{"compound": "(10-10) surface of AlN, capped with one NH2 per top-layer Al and one H per top-layer N, in which 6.5 NH2 per nm² have been replaced by Br", "system": "in-plane supercell area: 0.93 nm2", "method": "RPBE//r2SCAN+rVV10", "ΔE_vac vs. the unmodified surface (referenced to the potential deep in the slab) [eV]": 2.21}
{"compound": "aqueous cleavage of the Si-O bond of Si(SiH3)3-OH (a cluster model of silicon) by acid hydrolysis with H3O⁺", "system": "3 additional explicit H₂O, etchant at 1 mol L⁻¹, alternative pathway (direct, no adduct) rather than the lowest found", "method": "PBE0-D3(BJ)/SMD//B3LYP-D4", "remark": "this method missed its lab check; probably too high, as the hydronium must stay beside the bond", "free energy of activation ΔG_act (25 °C, max. rise from reactants or any prior minimum) [kJ/mol]": 82.8}
{"compound": "hydroxylated (0001) surface of hexagonal La2O3 with 10.0 OH groups per nm²", "system": "O atom (bonded to Mo) of intact adsorbed MoO2Cl2, surface concentration Γ = 0.83 nm⁻²", "method": "r2SCAN on r2SCAN+rVV10 geometries", "remark": "one of several forms of this termination; the surface is metastable, as it has a lower form; partly dissociated, with a bond stretched by over 18%; a bond of the surface opens", "net Bader charge of the oxygen atom in the ground state [e]": -0.87}
{"compound": "perovskite CaTiO3 with 1 La for Ca and 1 Na for Ca in 8 formula units", "system": "lowest arrangement found, stress-free, space group Pm, pseudocubic axes a ≤ b ≤ c", "method": "DFT-LDA", "remark": "not checked against measurements; the perovskite cell's tilts and polarity may come from its cation order; includes local shifts around the defects", "mean polar off-centring of titanium along the a axis [Å]": 0.000, "b component of the average Ti polar displacement [Å]": 0.050, "average Ti polar off-centering along c [Å]": 0.004}
{"compound": "TiO2(101) (anatase, clean surface)", "system": "Cl atom (bonded to Hf, and to Ti of the surface; one of 3 alike) of intact adsorbed HfCl4, surface concentration Γ = 0.86 nm⁻²", "method": "HSE06 ΔSCF on r2SCAN+rVV10 geometries", "remark": "not checked against measurements", "Cl 2p3/2 binding energy shift relative to Cl bonded to Hf in gas-phase HfCl4 [eV]": -2.24}
{"compound": "clean Rh(111) surface", "system": "band of the symmetric Ti-Cl stretch of Cl bonded to Rh and Ti (one mode per cell) at the reacting site before the step TiCl3* → TiCl2* + Cl* (earlier: TiCl4 dissociates at its bond to Cl), slab model with a cell area of 1.0 nm²", "method": "DFT (PBEsol)", "average length of the stretching bonds [Å]": 2.299}
{"compound": "α-AlF3(11-20)", "system": "reaction Al(HCOO)* + F* + HCOOH(g) → Al(HCOO)2* + HF(g) at a top Al atom (originally bonded to 5 F), 1.39 nm² cell", "method": "HSE06-D3(BJ)//r2SCAN+rVV10", "remark": "not checked against measurements", "ΔE_rxn for the ligand-uptake step [eV]": -1.04}
{"compound": "initially bare bixbyite Y2O3(111), after replacing 3.1 O per nm² by S", "system": "1.94 nm² cell", "method": "r2SCAN+rVV10", "valence band maximum of the slab's upper half relative to vacuum [eV]": -6.46, "lowest unoccupied state in the upper half of the slab, referenced to the vacuum level [eV]": -3.46}
{"compound": "monoclinic hafnium oxide", "system": "pair made of a Zr dopant on a Hf site and a native O interstitial, charge -1, spin 1/2, about C1 symmetry, nucleus: Zr with 8 O at 2.06 to 2.38 Å, part of the defect, 2.35 Å from the atom with the most spin", "method": "DD-PBE0 on HSE06 geometries", "remark": "this charge is never the stable one", "⁹¹Zr nuclear quadrupole coupling constant (NQCC) [MHz]": -35.2, "net spin within the atom's Voronoi cell [electrons]": -0.004}
{"compound": "PtAl2", "space_group": "Fm-3m", "system": "free-standing 1.46 nm thick (110) film, 7 atomic layers", "method": "RPBE on rescaled r2SCAN geometries", "Fermi-level DOS per atom [states/(eV atom)]": 0.432}
{"compound": "adsorbed Ir monomer at a type-B step (triangular microfacet) on Ag(111)", "method": "transition-state theory on PBEsol with r2SCAN+rVV10's prefactor", "remark": "the same calculation in r2SCAN+rVV10 missed its lab check on barriers; the adatom is metastable, as it's lower once it enters or rearranges the surface; functionals disagree on its spin; only a scale, as the barrier is under 3 kT", "hop frequency per pathway on the terrace at 250 °C [s⁻¹]": 1.3e+11, "hop frequency per pathway on the terrace at 400 °C [s⁻¹]": 2.1e+11}
{"compound": "monoclinic gallium oxide", "system": "pair made of a Li dopant on a Ga site and a Sn dopant on a Ga site, charge 0, spin 1/2, on the Ga site with 6 O at a mean 2.00 Å and the Ga site with 6 O at a mean 2.00 Å, about C1 symmetry, nucleus: Sn with 6 O at 1.96 to 2.14 Å, part of the defect, 4.79 Å from the atom with the most spin", "method": "PBEsol on HSE06 geometries", "remark": "the isotropic part lacks core polarization", "isotropic component of the tin-119 hyperfine tensor [MHz]": 8.42, "axial component b of the tin-119 hyperfine tensor (A∥ = A_iso + 2b) [MHz]": -0.33}
{"compound": "sinoite (disilicon dinitride oxide)", "system": "Cu dopant on a Si site, spin-polarized, total moment 4 μB at charge state +1 and 3 μB at charge state 0", "method": "HISS", "remark": "such values missed their lab check", "reorganisation energy λ for q = +1, starting at the q = 0 equilibrium geometry [eV]": 0.94, "Huang–Rhys factor in charge state +1, starting from the geometry of charge state 0": 15, "1D effective phonon energy ħΩ, charge +1, +1/0 CCD [meV]": 52, "reorganisation energy λ for q = 0, starting at the q = +1 equilibrium geometry [eV]": 1.00, "Huang–Rhys factor in charge state 0, starting from the geometry of charge state +1": 15, "1D effective phonon energy ħΩ, charge 0, +1/0 CCD [meV]": 59}
{"compound": "amorphous In-Ga oxide (In:Ga = 1:2)", "system": "O atom (bonded to 3 In and 1 Ga; 2.60 Å from the defect) at an O vacancy holding one H (charge -1; as H on metal; the missing O was bonded to 1 In and 2 Ga; nearest metals Ga at 1.8 Å, In at 2.1 Å, Ga at 2.4 Å, In at 3.0 Å and Ga at 3.6 Å)", "method": "HSE06 on r2SCAN geometries", "remark": "such values missed their lab check; a learned potential made the glass; it may ionize in a larger cell; metals trap two of the electrons, and in HSE06 such forms are almost never as stable as charge +1", "¹⁷O QCC (C_Q) [MHz]": 2.96}
{"compound": "α-Ga2O3 in space group R-3c with Ce on 1.56% of its Ga sites, N(Ce) = 6.5×10²⁰ cm⁻³", "system": "periodic neutral impurities, r2SCAN lattice of the undoped host, spin-orbit coupling neglected", "method": "LAK on r2SCAN geometries", "remark": "not checked against measurements; dopant states pin the Fermi level, so the carrier count is an estimate", "total magnetization per dopant atom [μB]": 0.93, "Ce magnetic moment [μB]": 0.92, "magnetic moment on the atoms neighboring Ce [μB]": -0.04}
{"compound": "Si4O5N2 on (001) silicon", "system": "Si atom (bonded to 2 N at 1.80 to 1.88 Å and 2 Si at 2.40 to 2.51 Å; 1.6 Å from the defect's centre; 1.5 Å into the amorphous Si4O5N2 from the interface) at an N vacancy (charge 0; spin moment 1 μB; 1.6 Å into the amorphous Si4O5N2 from the interface) in a stack", "method": "PBEsol ΔSCF on HSE06 geometries", "remark": "atoms' shifts narrowly missed their lab check; one small model of the interface; the mean of any spin-split line; the carrier is trapped on other atoms nearby; the frozen core made Si's shifts 12% too large in test molecules; includes this model's interface dipole", "binding-energy shift of the Si 2p photoemission line from its mean position in the defect-free Si interior [eV]": 2.08}